Calculated properties

Compound & Space group & Case & Theory & Remark & Density of states within about 0.4 eV of the Fermi level [states/eV per atom] \\
\hline
ordered TaMoS$_{2.5}$Te$_{1.5}$ & No. 8 & Cl-for-S substitution (site 3 of 5), substituted fraction x = 1/10 & PBE+D3(BJ) & doubtful & 0.363 \\